h-boron nitride, O substituting for N, at the measured lattice, charge 0, spin 1/2, about Cs symmetry, nucleus: N with 3 B at 1.44 to 1.45 Å, 3.9 Å from the atom with the most spin, mean of 2 alike
functional: HSE06
isotropic hyperfine parameter A_iso of ¹⁴N: 1.67 MHz
¹⁴N anisotropic hyperfine constant b (A∥ = a + 2b): 0.23 MHz
¹⁴N quadrupole coupling constant e²qQ/h: -0.06 MHz
spin density integrated over the atom's Voronoi cell: 0.005 electrons
spin-up minus spin-down s occupation in the atom's PAW sphere: 0.001 electrons
net p-electron spin within the atom's projector augmented-wave sphere: 0.002 electrons

c-silicon, substitutional Re impurity, charge -1
functional: PBEsol (partly with r²SCAN force constants) + T-matrix
remark: not checked against measurements; from a small supercell, whose images affect the defect strongly
phonon frequency at the scattering resonance: 2.1 THz

dimerized 2×1 (100) surface of Si₀.₅Ge₀.₅ with one hydrogen atom chemisorbed on each dimer atom, band of the bend of SiH bonded to three Ge (2 modes per cell) at the reacting site after the step Si-H* + Hf(NMe2)4 → Si-Hf(NMe2)3* + HNMe2, 1.2 nm² cell
functional: PBEsol
remark: one random arrangement of the alloy; the product may have lower forms
intensity-weighted band centre (harmonic): 574 cm-1

B in place of Al at the 180° domain wall on (10-10) in wurtzite AlN, the zigzag inversion boundary IDB*, at +4% biaxial strain across the polar axis, charge 0, one defect per 94 Å² of wall
functional: PBEsol on r²SCAN+rVV10 geometries
remark: not checked against measurements
defect–domain-wall binding energy (positive = attractive): 0.062 eV
unsigned energy difference of the defect between the two domains: 0.000 eV

fluorinated α-Al₂O₃(0001) with 15.3×10¹⁴ F/cm², reaction Al(dmae)* + F* + Hdmae(g) → Al(dmae)2* + HF(g) (dmae = 2-dimethylaminoethoxide) at a top Al atom (originally bonded to 3 O and 3 F), 1.37 nm² cell
functional: ωB97M-V//r²SCAN+rVV10
remark: not checked against measurements; a state may be metastable
ligand uptake energy (negative = exothermic): 0.37 eV

surface decomposition of AlCl₃* to AlCl₂* + Cl* on the Al termination of RuAl(100)
functional: rev-vdW-DF2
remark: this method missed its lab check; no saddle was found on the path
energy of the highest point on the proposed path relative to the adsorbed reactant: 0.57 eV
E_max of the proposed path vs. gas-phase reactant: -1.98 eV

single Cu atom adsorbed at the B step edge (triangular microfacet) of Ru(0001)
functional: transition-state theory on PBEsol
remark: the same calculation in r2SCAN+rVV10 missed its lab check on barriers
periphery-diffusion hopping rate per path along the foot of the step at 25 °C: 6700 s⁻¹
periphery-diffusion hopping rate per path along the foot of the step at 100 °C: 340000 s⁻¹
periphery-diffusion hopping rate per path along the foot of the step at 250 °C: 3e+07 s⁻¹
periphery-diffusion hopping rate per path along the foot of the step at 400 °C: 3.6e+08 s⁻¹

amorphous RuO₂ film on Ru(0001) bearing 3.8 OH/nm² (model of the native oxide on Ru), reaction Ru(tmm)(CO)3 → C7H5O3Ru* + H* (by C-H scission; Ru(tmm)(CO)3 = tricarbonyl(trimethylenemethane)ruthenium), 1.57 nm² cell, gas at 10 Pa
functional: transition-state theory on optB88-vdW//r²SCAN+rVV10
remark: r2SCAN+rVV10 missed its lab check on sticking probabilities; includes a change of the surface's moments; its electronic state is in doubt; one patch of a glass that a learned potential made; the adsorbed molecule has a nearly broken bond; with estimated vibrations
log10 k_fwd (k_fwd in s⁻¹, adsorbed reactant) at 250 °C: 3.3

α-cristobalite SiO2(101) with 4.9 single silanols per nm², N atom (in C6H20HfN3O3Sn; bonded to 2 C, Sn and Hf) of the adsorbed product of the step Hf-O-H* + Sn(NMe2)4 → Hf-O-Sn(NMe2)3* + HNMe2 (earlier: HfCl4 binds at O-H and loses Cl as HCl, then H2O replaces the grafted group's Cl with OH, releasing HCl (three times)), coverage 0.61 per nm²
functional: PBEsol ΔSCF on r²SCAN+rVV10 geometries
remark: not checked against measurements; the product may have lower forms
N 1s XPS peak shift in binding energy, referenced to the N site bonded to 2 C and Sn in the gas-phase TDMASn precursor: 1.18 eV

dissociation of gaseous TaO(NH₂) into TaO and NH₂
functional: CCSD(T)//ωB97X-D3(BJ)
remark: not checked against measurements
bond dissociation energy (BDE) at 0 K: 4.04 eV

CH₃CH dissociation into CH₃ and CH on the Ni-terminated (100) surface of δ-Ni₂Si (lattice axes b < a < c)
functional: optB88-vdW//rev-vdW-DF2
remark: not checked against measurements
energy of reaction with all species adsorbed separately: 0.38 eV

gaseous [TaF5]2, name: tantalum pentafluoride dimer
functional: ωB97M-V//ωB97X-D3(BJ)
F 2p contribution to the hole orbital after ionisation without geometry relaxation: 98 %
rms radius of the hole orbital for vertical ionization: 2.1 Å

dipolar dissociation (DD) channel e⁻ + Si(SiH₃)F₃ → F⁻ + [Si(SiH₃)F₂]⁺ + e⁻ (gas phase)
functional: ωB97M-V//ωB97X-D3(BJ)
remark: not checked against measurements
thermochemical onset at 0 K: 10.82 eV

gas-phase reaction BBr3(py) → BBr3 + pyridine, py: pyridine
functional: PBE0-D3(BJ)
remark: this method missed its lab check
enthalpy of bond dissociation at 298 K: 125.9 kJ mol⁻¹
reaction entropy at a temperature of 298 K and a pressure of 1 bar: 170 J/(mol K)

H transfer from adsorbed cyclo[CH₂CH₂CH₂CH₂CH₂CH₂] to the Si-terminated tetragonal WSi₂(112) surface to form adsorbed cyclo[CH₂CH₂CH₂CH₂CH₂CH]
functional: harmonic transition-state theory on optB88-vdW//rev-vdW-DF2
remark: the same calculation in rev-vdW-DF2 missed its lab check on barriers
log10(k1/s⁻¹), forward step, T = 200 °C: -1.4
log10(k1/s⁻¹), forward step, T = 300 °C: 1.0
log10(k1/s⁻¹), forward step, T = 400 °C: 2.6
log10 of the reverse rate constant in s⁻¹ at 300 °C, per site at unit coverages: -6.1
log10 of the fraction of gas-phase collisions with the surface that lead to reaction at 300 °C: -9.7

gas-phase electron-impact dissociative ionization e + RuBr₂(CO) → RuBr₂⁺ + CO + 2e
functional: CCSD(T)//ωB97X-D3(BJ)
remark: not checked against measurements; a ground state's spin is unsure
thermochemical onset at 0 K: 10.65 eV